Simulation summary

InMe3 adsorbed on bare anatase TiO2(101), coverage 0.86 per nm², intact | r²SCAN+rVV10 | adsorption-induced deformation energy of the surface 0.19 eV | E(adsorbate in adsorbed geometry) − E(relaxed free adsorbate) 0.17 eV | interaction energy of the deformed adsorbate and surface -1.56 eV | nonlocal dispersion contribution to the adsorption energy -0.44 eV
non-crystalline Si3N4 with 4.3 surface NH2 and 4.3 surface NH per square nanometer, reaction phenol → OPh* + H* (by O-H scission, opening one of the surface's Si-N bonds), 1.16 nm² supercell | ωB97M-V//r²SCAN+rVV10 (remark: not checked against measurements; its edge-sharing tetrahedra may be unusually reactive; one patch of a glass that a learned potential made; the slab has a lower form) | reaction energy to the adsorbed products, relative to the separated reactants -1.48 eV
a-In–Ga–Zn–O with cation ratio In:Ga:Zn = 5:1:3, O atom (neighbours Zn at 2.06 Å (which has 5 O), In at 2.09 Å (5 O), In at 2.12 Å (6 O), In at 2.46 Å (5 O)), quenched, defect-free, sample ID 3, 1 eV broadening applied, energy calibrant: measured ZnO peak | LAK with a full core hole on r²SCAN geometries (remark: not checked against measurements; a learned potential made the glass) | O K-edge XANES peak height (absolute cross section, peak 1 of 2) 0.92 Mb | O K-edge XAS intensity at the top of peak 2 of 2 (as a cross section) 0.74 Mb
scission of surface-bound MoO(C2H5)Cl2 into surface-bound MoOCl2 and C2H5 on Mo(110) | r²SCAN+rVV10//rev-vdW-DF2 (remark: the same calculation in rev-vdW-DF2 missed its lab check; the saddle is mainly another motion than the bond's breaking; further bonds break past the saddle) | activation energy from the adsorbed reactant 0.38 eV
amorphous InGaZnO4, Ga atom (bonded to 4 O; 2.59 Å from the defect) at interstitial H (charge -1; as H on metal; nearest metals In at 1.9 Å, In at 2.2 Å, Ga at 2.6 Å, Ga at 2.6 Å and Zn at 2.8 Å) | r²SCAN (remark: not checked against measurements; a learned potential made the glass; usually not the lowest form at this charge; without the cell's charged background, about 0.2 eV higher per unit of positive charge; with the core hole its sign may differ) | initial-state Ga 1s core-level shift (CLS) from the mean Ga binding energy in the defect-free film 0.33 eV | initial-state ΔBE(Ga 1s) vs. the same atom without the defect -0.06 eV
hexagonal La2O3 (space group P-3m1), interstitial H next to interstitial H, charge -1, spin 1/2, about C2 symmetry, nucleus: La with 7 O at 2.35 to 2.76 Å, 4.81 Å from the atom with the most spin, mean of 2 alike | r²SCAN on HSE06 geometries (remark: this charge is never the stable one) | Voronoi spin population of the atom 0.004 electrons
a-In-Ga-O (cation ratio In:Ga = 1:1), O atom (of those within 4 Å) whose 1s level changes most at an O vacancy (charge 0) | r²SCAN with a full core hole (remark: such values missed their lab check; a learned potential made the glass; some sites may ionize in a larger cell; some sites aren't minima in HSE06; some sites include a lasting rearrangement of the glass) | O K-edge XAS onset energy averaged over 16 sites (at a cross section of 0.25 Mb, broadened by 1 eV, aligned to the experimental ZnO peak) 531.66 eV | 16-site minimum of the O K-shell photoabsorption threshold Eth (0.25 Mb crossing, 1 eV smearing, calibrated to the experimental ZnO peak position) 530.97 eV | maximum O K-edge absorption onset over 16 sites (cross-section threshold 0.25 Mb, 1 eV broadening, calibrated to the measured ZnO peak) 533.12 eV | O K-edge NEXAFS onset scatter (1σ, N = 16 sites) 0.64 eV | O K-edge XAS centroid (528–548 eV, 1 eV broadening, calibrated to the measured ZnO peak, averaged over 16 sites) 538.47 eV | spectral centre of mass of the O K-edge absorption (528 to 548 eV, 1 eV smearing, calibrated using the measured peak of ZnO, minimum among 16 sites) 537.94 eV
fluorine-terminated m-HfO2(-111) with a F surface density of 18.3 nm⁻², reaction Hf(NMe2)* + F* + Ga(NMe2)3(g) → Hf(NMe2)2* + GaF(NMe2)2(g) at a top Hf atom (originally bonded to already come out onto the surface, 6.3 Å from its site, and has 6 F), 1.31 nm² cell of a rebuilt version of the surface | RPBE//r²SCAN+rVV10 (remark: not checked against measurements; the surface has many rebuilt forms, and lower ones may exist; the surface is metastable, as it has a lower form) | energy of reaction for ligand uptake 0.77 eV
amorphous-phase In2O3, O atom (bonded to 4 In; 2.90 Å from the defect) at interstitial H (charge +1; as a hydroxyl; nearest metals In at 2.5 Å, In at 2.6 Å, In at 2.7 Å, In at 2.8 Å and In at 3.0 Å) | r²SCAN (remark: not checked against measurements; a learned potential made the glass; without the cell's charged background, about 0.2 eV higher per unit of positive charge; with the core hole its sign may differ) | initial-state O 1s core-level shift (CLS) from the mean O binding energy in the defect-free film 0.11 eV | initial-state ΔBE(O 1s) vs. the same atom without the defect 0.06 eV
[TiO(NO3)(OH)(H2O)3] species in an aqueous medium, distorted octahedral, singlet, ligand bound by 1 O; ligand, in any protonation state: nitrate | ωB97M-V/SMD//B3LYP-D4 with no outer waters | Ti-O(ligand) bond order (Wiberg) 0.26 | Wiberg bond index for Ti–O(oxido) 1.96 | Ti–hydroxido Wiberg BO 0.91 | minimum Ti–water Wiberg bond order 0.15 | highest Wiberg bond index (WBI) between Ti and a coordinated water molecule 0.36
vitreous SiO2, one NH3 molecule, energetically preferred site in one glass model, centered 2.29 Å from the nearest atom of the unperturbed network, closest approach H–O at 1.88 Å, guest at rest | r²SCAN+rVV10 (remark: a learned potential made the glass) | 7th largest harmonic wavenumber of the guest species with the host immobilized 780 cm-1 | 8th largest harmonic wavenumber of the guest species with the host immobilized 760 cm-1 | 9th largest harmonic wavenumber of the guest species with the host immobilized 390 cm-1 | 10th largest harmonic wavenumber of the guest species with the host immobilized 320 cm-1 | 11th largest harmonic wavenumber of the guest species with the host immobilized 280 cm-1 | 12th largest harmonic wavenumber of the guest species with the host immobilized 250 cm-1
4H-SiC(0001) with one Si–OH bond at every outermost Si atom, band of the symmetric C-H stretch of CH3 bonded to Si (3 modes per cell) at the reacting site after the step O-H* + SiMe3(NMe2) → O-SiMe3* + HNMe2, cell area 1.0 nm² | r²SCAN+rVV10 (remark: an idealized termination; the product may have lower forms) | ⟨d⟩ of the stretching bonds 1.094 Å | axial component of the bond's Cartesian interatomic force constant 30.0 eV/Å²
Si(100)-p(2×2) (clean, buckled dimers), C atom (bonded to H and 2 C, and to Si of the surface; one of 2 alike) of intact adsorbed pyrrole, surface concentration Γ = 0.85 nm⁻² | HSE06 ΔSCF on r²SCAN+rVV10 geometries (remark: not checked against measurements) | core-level C 1s binding-energy shift (relative to C bonded to H and 2 C in gaseous pyrrole) -0.80 eV
gaseous SiMe(OMe), name: methoxo(methyl)silicon | ωB97X-D3(BJ) | Hirshfeld partial charge on silicon 0.26 e | total Hirshfeld charge of the methyl group -0.11 e | Hirshfeld partial charge on the methoxido ligand -0.14 e
the gas-phase dissociative ionization e⁻ + Zr(OEt)4 → Zr(OEt)3 + OEt⁺ (rearranged) + 2 e⁻ | B2GP-PLYP-D3(BJ)//ωB97X-D3(BJ) (remark: not checked against measurements) | thermochemical onset at 0 K 11.21 eV
monoclinic HfO2, Fe in an interstitial position, charge +1, spin 3/2, about Ci symmetry, nucleus: O with 4 Hf at 2.17 to 2.27 Å, 2.61 Å from the atom with the most spin, mean of 2 alike | PBEsol on HSE06 geometries | isotropic hyperfine parameter a for ¹⁷O -6.51 MHz | anisotropic ¹⁷O hyperfine coupling constant b (A∥ = a + 2b) -1.81 MHz | oxygen-17 quadrupole coupling constant (QCC) 1.13 MHz | Voronoi spin population of the atom 0.028 electrons
tetragonal (P42/nmc) ZrO2 doped with 6.25 at.% Ge (cation basis), epitaxially strained to the (001) plane of the polar phase at +3% biaxial strain, in its own lowest-energy orientation, single Zr30Ge2O64 SQS | r²SCAN+rVV10 (remark: the tetragonal cell is distorted, and is tetragonal only on average) | volume per cation 35.51 Å³ | average in-plane normal stress, (σ1 + σ2)/2, tension positive 4.1 GPa
Ni2Al3 (space group P-3m1), off-center H_Al, Al(2d) site | r²SCAN + defect scattering theory (remark: not checked against measurements) | average residual resistivity per at.% over crystal directions, dilute limit 10.5 μΩ cm per at.% | residual resistivity increase per at.% of defects along [100], dilute limit 7.77 μΩ cm per at.% | residual resistivity increase per at.% of defects along [001], dilute limit 15.8 μΩ cm per at.%
amorphous In-Ga-Zn oxide (In:Ga:Zn = 2:2:1), O atom (bonded to 1 In and 2 Ga at 1.83 to 2.11 Å), defect-free, quenched sample 7 | HSE06 on r²SCAN geometries (remark: such values missed their lab check; a learned potential made the glass) | C_Q (e²qQ/h) of ¹⁷O 6.18 MHz
Rh2Zn11 (space group I-43m) | RPBE//rev-vdW-DF2 (remark: not checked against measurements) | Gibbs free energy of formation at 200 °C (harmonic approximation) -0.226 eV atom⁻¹ | Gibbs free energy of formation at 300 °C (harmonic approximation) -0.224 eV atom⁻¹ | Gibbs free energy of formation at 400 °C (harmonic approximation) -0.221 eV atom⁻¹
HfF4 precursor or reactant on an unpassivated α-MoO3(010) surface, molecular adsorbate, areal density 0.77 nm⁻² | r²SCAN+rVV10 | shortest interfacial Hf-O bond, adsorbate Hf to substrate O 2.47 Å | largest change in d(Hf–F) from the free to the adsorbed molecule 0.045 Å
transition state for O diffusion into Co/Si-terminated CoSi(100), oxygen coverage 1.3 nm⁻², connecting the most favorable sites on the surface and at most 2.15 Å beneath it | rev-vdW-DF2 | frequency ν of the softer of the two O vibrations perpendicular to the diffusion path, host held fixed 517 cm-1 | wavenumber ν̃ of the higher of two localised O modes across the path in a static lattice 742 cm-1
germanium (space group Fd-3m) substitutionally doped with phosphorus to 2.0×10²⁰ atoms/cm³ (0.463 atomic percent), periodic neutral impurities, r2SCAN lattice of the undoped host, spin-orbit coupling neglected, conduction band minimum taken at the L point | TASK on r²SCAN geometries (remark: the same calculation in HSE06 missed its lab check) | increase in the optical gap ΔEg,opt (undoped host, rigid bands, equal electron density) 0.299 eV | electron optical mass (pristine host, rigid-band model, same carrier concentration) 0.140 m₀ | unscreened Drude plasma frequency of the pure host with equivalent rigid-band electron doping 1.41 eV
C15 HfNi2 (space group Fd-3m), r2SCAN structure | r²SCAN + SOC + Boltzmann transport with a constant mean free path (remark: not checked against measurements) | three-axis average of the transverse orbital MR at a field-mean free path product of 100 T nm 1.1 % | three-axis average of the transverse orbital MR at a field-mean free path product of 1000 T nm 49 % | longitudinal orbital magnetoresistance Δρ/ρ at Bℓ = 100 T nm, averaged over three axes 0.26 % | longitudinal orbital magnetoresistance Δρ/ρ at Bℓ = 1000 T nm, averaged over three axes 4.7 %